Computed values

Crystal & Symmetry & Case & Method & Remark & Result \\
\hline
Y2PdMn3Sn4 & P-4m2 & using the Y2PdMn3Ga4 cell parameters & PBEsol+DMFT & - & largest local d moment surviving at long times in the paramagnet 3.204 μB; maximum short-time (τ = 0) d-shell moment 3.407 μB \\
Co5NiSe8 & F-43m & - & PBEsol+DMFT & - & largest local d moment surviving at long times in the paramagnet 0.505 μB; maximum short-time (τ = 0) d-shell moment 1.567 μB; quasiparticle mass enhancement 1/Z 1.468 \\
VMo3S7Se & P3m1 & - & PBEsol+DMFT & - & largest local d moment surviving at long times in the paramagnet 0.484 μB; maximum short-time (τ = 0) d-shell moment 1.814 μB; quasiparticle mass enhancement 1/Z 1.446 \\
TiVPtS6 & Cm & -1% (010) biaxial strain & PBEsol+DMFT & - & largest local d moment surviving at long times in the paramagnet 0.869 μB; maximum short-time (τ = 0) d-shell moment 1.907 μB; quasiparticle mass enhancement 1/Z 1.797 \\
Mn3CoGa4 & P4/mmm & - & PBEsol+DMFT & - & largest local d moment surviving at long times in the paramagnet 2.620 μB; maximum short-time (τ = 0) d-shell moment 3.019 μB \\
CrNi2Al3 & P4/mmm & +2% (001) biaxial strain & PBEsol+DMFT & not the ground state & largest local d moment surviving at long times in the paramagnet 2.553 μB; maximum short-time (τ = 0) d-shell moment 3.058 μB \\
Mn3Ga4 & Immm & - & PBEsol+DMFT & - & largest local d moment surviving at long times in the paramagnet 2.977 μB; maximum short-time (τ = 0) d-shell moment 3.261 μB \\
MnFe2PtNi2 & P2/m & - & PBEsol+DMFT & - & largest local d moment surviving at long times in the paramagnet 3.336 μB; maximum short-time (τ = 0) d-shell moment 3.542 μB \\
MnGe & P213 & -1% (111) biaxial strain & PBEsol+DMFT & - & largest local d moment surviving at long times in the paramagnet 1.246 μB; maximum short-time (τ = 0) d-shell moment 2.273 μB; quasiparticle mass enhancement 1/Z 2.605 \\
Ni2C & P42/mnm & - & PBEsol+DMFT & - & largest local d moment surviving at long times in the paramagnet 0.036 μB; maximum short-time (τ = 0) d-shell moment 1.041 μB; quasiparticle mass enhancement 1/Z 1.199 \\
TaNiCu2 & Pmmn & - & PBEsol+DMFT & - & largest local d moment surviving at long times in the paramagnet 0.027 μB; maximum short-time (τ = 0) d-shell moment 1.036 μB; quasiparticle mass enhancement 1/Z 1.068 \\
In2Ni3As & R-3m & - & PBEsol+DMFT & - & largest local d moment surviving at long times in the paramagnet 0.055 μB; maximum short-time (τ = 0) d-shell moment 0.965 μB; quasiparticle mass enhancement 1/Z 1.269 \\
AgCuCoSn & Pmmm & - & PBEsol+DMFT & - & largest local d moment surviving at long times in the paramagnet 0.461 μB; maximum short-time (τ = 0) d-shell moment 1.446 μB; quasiparticle mass enhancement 1/Z 1.684 \\
CoNi5Al & I4mm & - & PBEsol+DMFT & - & largest local d moment surviving at long times in the paramagnet 1.280 μB; maximum short-time (τ = 0) d-shell moment 1.749 μB; quasiparticle mass enhancement 1/Z 2.593 \\
Nb2GeAs3 & P-4m2 & - & PBEsol+DMFT & - & largest local d moment surviving at long times in the paramagnet 0.058 μB; maximum short-time (τ = 0) d-shell moment 1.711 μB; quasiparticle mass enhancement 1/Z 1.064 \\
MnFe6Pt & Pmm2 & - & PBEsol+DMFT & - & largest local d moment surviving at long times in the paramagnet 3.331 μB; maximum short-time (τ = 0) d-shell moment 3.546 μB \\